Simulation summary

Crystal  Symmetry  Case  Method  Remark  Isotropic ⁹¹Zr hyperfine coupling a [MHz]
monoclinic ZrO2  P21/c  Y on Zr's site next to interstitial H, charge +1, spin 1/2, about C1 symmetry, nucleus: Zr with 7 O at 2.08 to 2.19 Å, 2.08 Å from the atom with the most spin  PBEsol on HSE06 geometries  a lower, rearranged state exists; the isotropic part is numerically unsure by about 3 MHz; the isotropic part lacks core polarization  9.55
HfZrO4  Pc  W on Hf's site next to a vacancy of Hf, polar orthorhombic phase, Hf and Zr in alternate (001) planes, charge -1, spin 1/2, about C1 symmetry, nucleus: Zr with 7 O at 2.01 to 2.28 Å, 2.15 Å from the atom with the most spin  DD-PBE0 on HSE06 geometries  this charge is never the stable one; the isotropic part is numerically unsure by about 3 MHz; the isotropic part lacks core polarization  11.4